With LDA, we obtain for FePt₂Ni (P4/mmm) a magnetic moment per atom of 1.1 μ_B/atom.

With PW91, we obtain for Ba₂RuNbO₆ (P4/mmm) a magnetic moment per atom of 0.1 μ_B/atom.

With WC, we obtain for CoAg (P3m1) a magnetic moment per atom of 0.8 μ_B/atom.

With PBE, we obtain for ordered Mo₀.₅W₀.₅Sb (P-3m1) (on the lattice of CrWSb2) a magnetic moment per atom of 0.0 μ_B/atom.

With LDA (VWN), we obtain for FeCo2PdNi4 (P-4m2) a magnetic moment per atom of 1.1 μ_B/atom.

With PBEsol, we obtain for Mn₂Cu₃ (I4/mmm) a magnetic moment per atom of 1.5 μ_B/atom.

With PBE, we obtain for CaMn2O3 (Cmmm) a magnetic moment per atom of 1.2 μ_B/atom.

With rev-vdW-DF2, we obtain for CuMnSb (I-4m2) (+2% biaxial strain in the (100) plane) a magnetic moment per atom of 0.0 μ_B/atom.